amorphous In-Ga oxide (In:Ga = 1:2), O atom (bonded to 3 Ga; 3.09 Å from the defect) at interstitial H (charge +1; as a hydroxyl; nearest metals Ga at 2.3 Å, Ga at 2.7 Å, In at 2.7 Å, Ga at 2.8 Å and Ga at 2.9 Å)
functional: DFT (r2SCAN)
remark: not checked against measurements; a learned potential made the glass; includes a lasting rearrangement of the glass; without the cell's charged background, about 0.2 eV higher per unit of positive charge; with the core hole its sign may differ
initial-state O 1s binding-energy shift (relative to its element's mean in the defect-free film): 0.08 eV
initial-state O 1s binding-energy shift (relative to the same atom without the defect): -0.29 eV

gallium zinc oxide (amorphous, 5 Ga per 1 Zn), O atom (bonded to 2 Ga and 1 Zn; 3.28 Å from the defect) (the lower in shift of 2 such) at an O vacancy (charge +2; the missing O was bonded to 3 Ga and 1 Zn; nearest metals Ga at 1.9 Å, Ga at 2.3 Å, Zn at 2.5 Å, Ga at 2.8 Å and Ga at 3.0 Å)
functional: DFT (r2SCAN)
remark: not checked against measurements; a learned potential made the glass; includes a lasting rearrangement of the glass; without the cell's charged background, about 0.2 eV higher per unit of positive charge; with the core hole its sign may differ
initial-state O 1s binding-energy shift (relative to its element's mean in the defect-free film): -0.33 eV
initial-state O 1s binding-energy shift (relative to the same atom without the defect): -0.04 eV

amorphous In-Ga oxide (In:Ga = 1:5), O atom (bonded to 1 In and 2 Ga; 3.24 Å from the defect) at interstitial H (charge -1; as a hydroxyl; nearest metals Ga at 2.4 Å, Ga at 2.5 Å, In at 2.6 Å, Ga at 3.0 Å and Ga at 3.1 Å)
functional: DFT (r2SCAN)
remark: not checked against measurements; a learned potential made the glass; metals trap two of the electrons, and in HSE06 such forms are almost never as stable as charge +1; without the cell's charged background, about 0.2 eV higher per unit of positive charge; with the core hole its sign may differ
initial-state O 1s binding-energy shift (relative to its element's mean in the defect-free film): 0.46 eV
initial-state O 1s binding-energy shift (relative to the same atom without the defect): 0.09 eV

gallium zinc oxide (amorphous, 2 Ga per 1 Zn), O atom (bonded to 2 Ga and 1 Zn; 2.95 Å from the defect) at an O vacancy (charge 0; the missing O was bonded to 2 Ga and 1 Zn; nearest metals Ga at 1.5 Å, Ga at 1.6 Å, Zn at 3.3 Å, Ga at 3.3 Å and Ga at 3.5 Å)
functional: DFT (r2SCAN)
remark: not checked against measurements; a learned potential made the glass; with the core hole its sign may differ
initial-state O 1s binding-energy shift (relative to its element's mean in the defect-free film): -0.48 eV
initial-state O 1s binding-energy shift (relative to the same atom without the defect): -0.31 eV

amorphous Ga-Zn oxide (Ga:Zn = 1:5), O atom (bonded to 1 Ga and 3 Zn; 3.37 Å from the defect) at interstitial H (charge +1; as a hydroxyl; nearest metals Zn at 2.4 Å, Zn at 2.5 Å, Zn at 2.6 Å, Zn at 2.8 Å and Zn at 2.8 Å)
functional: DFT (r2SCAN)
remark: not checked against measurements; a learned potential made the glass; without the cell's charged background, about 0.2 eV higher per unit of positive charge; with the core hole its sign may differ
initial-state O 1s binding-energy shift (relative to its element's mean in the defect-free film): 0.48 eV
initial-state O 1s binding-energy shift (relative to the same atom without the defect): 0.07 eV

indium gallium oxide (amorphous, 2 In per 1 Ga), O atom (bonded to 3 In and 1 Ga; 3.83 Å from the defect) at interstitial H (charge +1; as a hydroxyl; nearest metals Ga at 2.4 Å, Ga at 2.4 Å, Ga at 2.4 Å, In at 2.8 Å and In at 2.9 Å)
functional: DFT (r2SCAN)
remark: not checked against measurements; a learned potential made the glass; without the cell's charged background, about 0.2 eV higher per unit of positive charge; with the core hole its sign may differ
initial-state O 1s binding-energy shift (relative to its element's mean in the defect-free film): 0.37 eV
initial-state O 1s binding-energy shift (relative to the same atom without the defect): 0.15 eV

indium zinc oxide (amorphous, 1 In per 5 Zn), O atom (bonded to 4 Zn; 3.10 Å from the defect) at an O vacancy holding two H (charge +2; as one H on metal and a hydroxyl; the missing O was bonded to 4 Zn; nearest metals Zn at 1.7 Å, Zn at 2.0 Å, Zn at 2.2 Å, Zn at 2.6 Å and In at 3.1 Å)
functional: DFT (r2SCAN)
remark: not checked against measurements; a learned potential made the glass; includes a lasting rearrangement of the glass; without the cell's charged background, about 0.2 eV higher per unit of positive charge; with the core hole its sign may differ
initial-state O 1s binding-energy shift (relative to its element's mean in the defect-free film): -0.02 eV
initial-state O 1s binding-energy shift (relative to the same atom without the defect): 0.10 eV

amorphous oxide with a metal composition of In:Ga:Zn = 3:2:1, O atom (bonded to 3 In and 1 Ga; 2.86 Å from the defect) at an O vacancy holding one H (charge +1; as H on metal; the missing O was bonded to 3 In and 1 Ga; nearest metals In at 2.1 Å, In at 2.3 Å, In at 2.3 Å, Ga at 2.4 Å and Ga at 3.7 Å)
functional: DFT (r2SCAN)
remark: not checked against measurements; a learned potential made the glass; without the cell's charged background, about 0.2 eV higher per unit of positive charge; with the core hole its sign may differ
initial-state O 1s binding-energy shift (relative to its element's mean in the defect-free film): 0.36 eV
initial-state O 1s binding-energy shift (relative to the same atom without the defect): 0.19 eV